Simulation summary

1. C14H34B18CoOS4 [P1]: r2SCAN+rVV10 Co-site Vzz 15.1 ×10²¹ V/m², EFG asymmetry parameter η at the Co site 0.06, magnitude of CQ(Co) 154 MHz, highest-frequency Co NQR line 32.9 MHz, O-site Vzz 13.0 ×10²¹ V/m², EFG asymmetry parameter η at the O site 0.79
2. NiPS [Pca21]: r2SCAN PDOS(EF) of nickel 3d orbitals per eV per atom of Ni 0.48, PDOS(EF) of phosphorus 3p orbitals per eV per atom of P 0.24, PDOS(EF) of sulfur 3p orbitals per eV per atom of S 0.14
3. Ni6Zr3Ge5 [Pmmn]: r2SCAN ρλ along the worst axis 56.4 ×10⁻¹⁶ Ω m²
4. monoclinic VInO4 [C2/m]: r2SCAN effective electron mass at 30° to the c direction 2.4 m_0, conduction-band effective mass along b 2.7 m_0, me* (30° from a*) 15 m_0
5. Fe6GeSi [P4/mmm]: r2SCAN CIE L* 78, a* (CIELAB colour) 0.00, CIELAB yellow-blue coordinate b* 2, colour coordinate C* (CIELAB) 2
6. Sc2Te [Pnma]: r2SCAN ⟨V_Bader⟩(Sc) 16.6 Å3, ⟨V_Bader⟩(Te) 37.1 Å3
7. BaSc2P4O14 [P-1]: r2SCAN shifted to the HSE06 gap absorption threshold for vertical transitions at α = 1 μm⁻¹ 7.21 eV, theoretical absorption onset energy minus bandgap 0.07 eV, absorption threshold for vertical transitions at α = 10 μm⁻¹ 7.38 eV, direct-transition absorption coefficient α(589 nm) 0.00 per μm, ideal PCE at 0.5 μm absorber thickness (direct transitions only) 0.0 %
8. WB2O6 [C2/m]: r2SCAN+rVV10 shifted to the HSE06 gap RI (long-wavelength limit) 2.00, optical permittivity ε_opt 4.01, 589 nm refractive index 2.08, long-wavelength birefringence 0.224, double refraction for 589 nm light 0.256, νd 18
9. NiPtCl6 [P-31c]: r2SCAN+U+rVV10 electron eff. mass (ab plane) 6.2 m_0, effective mass of electrons along the crystallographic c axis 3.0 m_0
10. C16H2Br2F10N4 [P-1]: r2SCAN+rVV10 shifted to the HSE06 gap n (λ = 589 nm, E at 48° to a) 1.54, n at 589 nm along the indicatrix axis 38° from the crystallographic c axis 2.03, n (λ = 589 nm, E at 42° to a) 2.40
11. Cs2NbI2Br4 [I4/mmm]: HSE06 maximum absolute local magnetic moment on Nb (atomic-sphere integration) 0.70 μB
12. CeCsTeSe [P-3m1]: r2SCAN+rVV10 electron effective mass mn* (density of states) 13 m_0, effective DOS Nc (T = 300 K) 1.1e+21 cm⁻³, CB1–CB2 separation within the CBM spin channel 0.00 eV, hole DOS effective mass 16 m_0, 300 K effective density of valence-band states NV 1.6e+21 cm⁻³, separation of the two highest valence bands in the VBM spin channel 0.17 eV
13. VNb6In2Cl18 [R-3]: r2SCAN+U ΔEf -1.46 eV atom⁻¹
14. La3Mn4Sn4 [Immm]: r2SCAN maximum local spin magnetic moment μ_spin within a sphere 4.05 μB, energy difference E_non-AM − EAM between the most stable non-altermagnetic and altermagnetic orders -115 meV per magnetic atom
15. La2B3C2 [P2/m]: r2SCAN optical reflectivity R at 450 nm 45 %, optical reflectivity R at 550 nm 46 %, optical reflectivity R at 633 nm 42 %, optical reflectivity R at 650 nm 42 %
16. Al3PdY10 [P63/mmc]: r2SCAN total magnetic moment per atom 0.16 μB per atom
17. GaIn3Ba [Cmcm]: r2SCAN optical reflectivity R at 450 nm 66 %, optical reflectivity R at 550 nm 60 %, optical reflectivity R at 633 nm 57 %, optical reflectivity R at 650 nm 58 %
18. Cu3S2Cl2 [P2/m]: r2SCAN ΔEf -0.46 eV atom⁻¹
19. SnNi2La [Pmma]: r2SCAN width of the hyperbolic region 0.00 eV, average interband ε₂ between 800 and 2500 nm 39
20. SnPd2Ba5 [I4/mcm]: r2SCAN ρλ along the worst axis 84.2 ×10⁻¹⁶ Ω m², degree of transport spin polarisation -29 %
21. NaCl-type NaH: GW (G0W0 from r2SCAN) theoretical smallest valence-to-conduction band separation at the same k-point 7.67 eV, renormalisation factor Z at the valence-band maximum 0.77, Z_CBM 0.83
22. PtTeS [P3m1]: r2SCAN+rVV10 density of states at the Fermi level 0.22 per eV per atom
23. Mn2PbRbI8 [P-3]: r2SCAN+U+rVV10 ⟨V_Bader⟩(Rb) 35.0 Å3, ⟨V_Bader⟩(Pb) 25.4 Å3, ⟨V_Bader⟩(Mn) 16.3 Å3, ⟨V_Bader⟩(I) 50.8 Å3
24. BaBiO4B [C2/m]: r2SCAN ratio of bulk modulus to shear modulus 1.99, longitudinal sound velocity 3.70 km/s, shear sound velocity 2.03 km/s, Debye velocity 2.26 km/s, θD 269 K, κ_min 0.69 W m-1 K-1
25. UK2RbBr6 [R3]: r2SCAN+U effective mass of electrons along the crystallographic c axis 30 m_0
26. Cd2AuAg [Fm-3m]: r2SCAN shortest Ag–Cd distance 2.90 angstrom, shortest Au–Cd distance 2.90 angstrom
27. In2Zn15Ca2 [R-3m]: r2SCAN PDOS(EF) of calcium 3d orbitals per eV per atom of Ca 0.48, PDOS(EF) of zinc 3d orbitals per eV per atom of Zn 0.006, PDOS(EF) of indium 5s orbitals per eV per atom of In 0.037, PDOS(EF) of indium 5p orbitals per eV per atom of In 0.29
28. PtRh3Sr2Sb4 [P-4m2]: r2SCAN mean atoms-in-molecules (AIM) charge on Sr 1.42 e, mean atoms-in-molecules (AIM) charge on Rh -0.78 e, mean atoms-in-molecules (AIM) charge on Pt -0.96 e, mean atoms-in-molecules (AIM) charge on Sb 0.11 e
29. AgRu2La6 [C2/m]: r2SCAN La 5d orbital occupancy per atom 2.3, occupied La 5d band center relative to the Fermi level -1.56 eV, La 4f orbital occupancy per atom 0.2, occupied La 4f band center relative to the Fermi level -1.52 eV, Ru 4d orbital occupancy per atom 7.2, occupied Ru 4d band center relative to the Fermi level -2.17 eV
30. Sc3MnK3Se8 [R-3m]: r2SCAN+rVV10 electron eff. mass (ab plane) 0.66 m_0, effective mass of electrons along the crystallographic c axis 2.6 m_0
31. MnNpBr5 [C2/c]: r2SCAN+U depth of the other spin channel's band edge below the valence band maximum 1.40 eV, energy of the other spin channel's band edge above the conduction band minimum 0.66 eV
32. AlGaV [Cmmm]: r2SCAN bare conduction-electron plasma energy Ep 3.44 eV, lowest unscreened intraband plasma energy over electric-field directions 1.55 eV, lowest plasmon frequency 17.03 eV, solar absorptance of an opaque sample 45 %, T_lum (film thickness 10 nm) 21 %, width of the hyperbolic region 0.13 eV